Simulation summary

With DFT-HSE06, we obtain for rhombohedral TlAcBi2O6 (space group R3, rhombohedral) a theoretical VBM–CBM gap of 3.27 eV.
Calculations on Sr3Pt4Ga4 (space group Immm) with DFT-r2SCAN yield a real permittivity ε′ at 633 nm of -7.0 and a dielectric loss factor ε″ at 633 nm wavelength of 14.